Calculated properties

| Crystal | Space group | System | Method | Remark | Result |
|---|---|---|---|---|---|
| amorphous HfO2 on single-layer MoS2 | - | Hf atom (bonded to 5 O at 1.95 to 2.31 Å and 1 S at 2.52 Å; 2.3 Å from the defect's centre; 2.2 Å into the amorphous HfO2 from the interface) at an O vacancy (charge 0; 1.1 Å into the amorphous HfO2 from the interface) in a stack | PBEsol ΔSCF on HSE06+D3(BJ) geometries | atoms' shifts narrowly missed their lab check; one small model of the interface; includes a wider rearrangement of the stack; atoms move off their sites; the frozen core made Hf's shifts 21% too large in test molecules | ΔE_B(Hf 4f) relative to the same atom in the defect-free system 0.07 eV; Hf 4f chemical shift due to initial-state effects, relative to the same atom in the defect-free system 0.24 eV; final-state term of ΔE_B(Hf 4f) relative to the same atom in the defect-free model -0.17 eV |
| HfO2/SiO2 on strained Si0.75Ge0.25(001) with the in-plane lattice constant of Si | - | Hf atom (bonded to 7 O at 2.07 to 2.30 Å; 4.0 Å into the amorphous HfO2 from the SiO2/HfO2 interface nearest the channel's upper face) in a stack | PBEsol ΔSCF on HSE06 geometries | atoms' shifts narrowly missed their lab check; one small model of the interface; the alloy is an ordered stand-in; a final state kept from drawing electrons into an empty level; the frozen core made Hf's shifts 21% too large in test molecules | Hf 4f chemical shift from the average binding energy in the bulk-like region of the amorphous HfO2 0.06 eV; Hf 4f BE shift due to initial-state effects, relative to the average BE inside the a-HfO2 layer 0.07 eV; final-state contribution to the Hf 4f core-level shift relative to the mean line inside the amorphous HfO2 -0.01 eV |
| film of HfO2 on SiO2-covered Si(110) | - | Hf atom (bonded to 6 O at 1.86 to 2.57 Å; 2.5 Å from the defect's centre; 2.2 Å into the amorphous HfO2 from the SiO2/HfO2 interface nearest the channel's lower face) at interstitial H (charge +1; 1.2 Å into the amorphous HfO2 from the SiO2/HfO2 interface nearest the channel's lower face) in a stack | r2SCAN ΔSCF on HSE06 geometries | atoms' shifts narrowly missed their lab check; one small model of the interface; a final state kept from drawing electrons into an empty level; the frozen core made Hf's shifts 21% too large in test molecules | ΔBE(Hf 4f) vs. the interior mean of defect-free amorphous HfO2 0.15 eV |
| amorphous HfO2 on single-layer WS2 | - | Hf atom (bonded to 5 O at 2.00 to 2.29 Å and 1 Hf at 3.79 Å; 2.0 Å from the defect's centre; 5.5 Å into the amorphous HfO2 from the interface) at an O vacancy (charge 0; 4.2 Å into the amorphous HfO2 from the interface) in a stack | PBEsol ΔSCF on HSE06+D3(BJ) geometries | atoms' shifts narrowly missed their lab check; one small model of the interface; the frozen core made Hf's shifts 21% too large in test molecules | ΔE_B(Hf 4f) relative to the same atom in the defect-free system -0.33 eV; Hf 4f chemical shift due to initial-state effects, relative to the same atom in the defect-free system 0.15 eV; final-state term of ΔE_B(Hf 4f) relative to the same atom in the defect-free model -0.48 eV |
| bixbyite In2O3 | Ia-3 | Hf on In's site next to interstitial F, charge 0, on the In site with 6 O at 2.13 to 2.23 Å, atom: Hf with 6 O at 2.06 to 2.19 Å and 1 F at 2.10 Å, part of the defect | HSE06 ΔSCF on r2SCAN geometries | such values missed their lab check, which had only other elements; the frozen core may make Hf's shifts 10 to 20% too large | Hf 4f core-level binding energy shift relative to substitutional Hf on the In site in charge state +1 -0.36 eV |
| amorphous HfO2 on amorphous In3GaZn2O8 | - | Hf atom (bonded to 7 O at 2.05 to 2.63 Å; 3.5 Å from the defect's centre; 2.4 Å into the amorphous HfO2 from the interface) at an O vacancy (charge +2; 0.4 Å into the amorphous HfO2 from the interface) in a stack | HSE06 ΔSCF | atoms' shifts narrowly missed their lab check; one small model of the interface; includes a wider rearrangement of the stack; atoms move off their sites; the frozen core made Hf's shifts 21% too large in test molecules | ΔBE(Hf 4f) vs. the interior mean of defect-free amorphous HfO2 0.76 eV |
| amorphous Hf0.5Zr0.5O2 on amorphous SiO2 | - | Hf atom (bonded to 1 H at 1.80 Å and 5 O at 2.04 to 2.27 Å; bonded to the added H; 1.0 Å into the amorphous Hf0.5Zr0.5O2 from the interface) at interstitial H (charge -1; 0.5 Å into the amorphous SiO2 from the interface) in a stack | r2SCAN ΔSCF on HSE06 geometries | atoms' shifts narrowly missed their lab check; one small model of the interface; includes a wider rearrangement of the stack; the frozen core made Hf's shifts 21% too large in test molecules | ΔE_B(Hf 4f) relative to the same atom in the defect-free system -0.30 eV |
| HfSiO4 | I41/amd | N on O's site next to P on Si's site, charge -2, atom: Hf with 7 O at 2.03 to 2.45 Å and 1 N at 2.14 Å, 2.1 Å from the defect | PBEsol ΔSCF on r2SCAN geometries | such values missed their lab check, which had only other elements; the frozen core may make Hf's shifts 10 to 20% too large | Hf 4f core-electron binding energy shift (ΔCEBE) relative to the pristine lattice -1.44 eV |
| m-HfO2(001) between two TaC(001) contacts | - | Hf atom (bonded to 4 O at 2.02 to 2.18 Å and 1 C at 2.34 Å; 1.8 Å from the defect's centre; 2.4 Å into the monoclinic HfO2(001) from the electrode's outer plane) at an O vacancy (2.1 Å into the monoclinic HfO2(001) from the electrode's outer plane) in a stack | r2SCAN ΔSCF | atoms' shifts narrowly missed their lab check; one small model of the interface; the stack has a lower, rebuilt form; atoms move off their sites; without the defect, a final state screened by an electron from the metal, up to 1 eV under the poorly screened one; a final state screened by an electron from the metal, up to 1 eV under the poorly screened one; the frozen core made Hf's shifts 21% too large in test molecules | ΔE_B(Hf 4f) relative to the same atom in the defect-free system -0.30 eV |